Computed values

Within PBEsol, CsCl-type CaTl in Pm-3m is found to have a computed energy band gap of 0.00 eV.